We ran DFT (r2SCAN) on a dilute vanadium dopant on a Fe site in tetragonal diiron boride [I4/mcm] and found that its solution enthalpy at the solid solubility limit is 1.02 eV, its change in volume on solute incorporation is 1.0 Å³ per solute atom and its magnetic moment of the solute atom is -0.5 μB. We ran DFT (r2SCAN) on a dilute solid solution of ruthenium in hexagonal vanadium disilicide (remark: it replaces V) and found that its solution enthalpy at the solid solubility limit is 0.36 eV and its change in volume on solute incorporation is -0.4 Å³ per solute atom. When a dilute O dopant on a B site in aluminum diboride [P6/mmm] is calculated with DFT (r2SCAN), the solution enthalpy at the solid solubility limit is 5.82 eV, the change in volume on solute incorporation is 4.6 Å³ per solute atom and the strongest impurity–vacancy binding energy (vacancy on a neighbouring site) is 2.41 eV. When a dilute Y dopant on a Ti site in AlB2-type titanium diboride [P6/mmm] is calculated with DFT (r2SCAN), the solution enthalpy at the solid solubility limit is 1.43 eV, the change in volume on solute incorporation is 10.0 Å³ per solute atom and the strongest impurity–vacancy binding energy (vacancy on a neighbouring site) is 0.14 eV. When a dilute solid solution of tin in L10 MnGa [P4/mmm] is calculated with DFT (r2SCAN) (remark: it replaces Ga), the solution enthalpy at the solid solubility limit is 0.48 eV and the change in volume on solute incorporation is 8.9 Å³ per solute atom. We ran r²SCAN+rVV10 on a dilute Sc solute in hexagonal Sb2Te [P-3m1] (remark: it replaces Sb) and found that its solution enthalpy at the solid solubility limit is 0.22 eV and its change in volume on solute incorporation is -4.5 Å³ per solute atom. When a dilute solid solution of gallium in Nb₃Si₂ [P4/mbm] is calculated with DFT (r2SCAN) (remark: it replaces Si), the solution enthalpy at the solid solubility limit is 0.28 eV and the change in volume on solute incorporation is 2.2 Å³ per solute atom. When a dilute solid solution of phosphorus in TiTaC₂ [P4/mmm] is calculated with DFT (r2SCAN) (remark: it replaces C), the solution enthalpy at the solid solubility limit is 1.94 eV and the change in volume on solute incorporation is 9.6 Å³ per solute atom. We ran DFT (r2SCAN) on a dilute solid solution of cobalt in Ti₄ON₃ [Pm3̄m] (remark: it replaces Ti) and found that its solution enthalpy at the solid solubility limit is 2.15 eV, its change in volume on solute incorporation is -0.6 Å³ per solute atom and its magnetic moment of the solute atom is 2.0 μB. When a dilute vanadium dopant on a Ta site in rock-salt tantalum mononitride is calculated with DFT (r2SCAN), the solution enthalpy at the solid solubility limit is -0.85 eV, the change in volume on solute incorporation is -3.7 Å³ per solute atom and the magnetic moment of the solute atom is 1.7 μB. We ran DFT (r2SCAN) on a dilute solid solution of copper in ErMnNi₄ [F4̄3m] (remark: it replaces Ni) and found that its solution enthalpy at the solid solubility limit is 0.09 eV and its change in volume on solute incorporation is 1.3 Å³ per solute atom. We ran DFT (r2SCAN) on a dilute Al solute in Cu3Ag [P4/mmm] (remark: it replaces Ag) and found that its solution enthalpy at the solid solubility limit is 0.01 eV and its change in volume on solute incorporation is -3.2 Å³ per solute atom. When a dilute solid solution of scandium in Mn₃SnN antiperovskite is calculated with DFT (r2SCAN) (remark: it replaces Mn), the solution enthalpy at the solid solubility limit is 1.41 eV and the change in volume on solute incorporation is 10.5 Å³ per solute atom. We ran DFT (r2SCAN) on a dilute solid solution of molybdenum in Cu₃Sn [P6₃/mmc] (remark: it replaces Cu) and found that its solution enthalpy at the solid solubility limit is 1.41 eV and its change in volume on solute incorporation is 5.8 Å³ per solute atom. We ran DFT (r2SCAN) on a dilute Ba solute in YSi2 [P6/mmm] (remark: it replaces Y) and found that its solution enthalpy at the solid solubility limit is 0.89 eV and its change in volume on solute incorporation is 16.1 Å³ per solute atom. We ran DFT (r2SCAN) on a dilute solid solution of aluminum in TiTaN₂ [P4/mmm] (remark: it replaces Ta) and found that its solution enthalpy at the solid solubility limit is 0.13 eV and its change in volume on solute incorporation is -4.6 Å³ per solute atom.